{"formula": "BaMg2AgGe", "sg": "I4mm", "case": "Si substituting for Ge, 1 in 5", "xc": "HSE06", "remark": "doubtful: it includes the strain energy of another functional's geometry", "substitution energy E_sub [eV]": 0.43}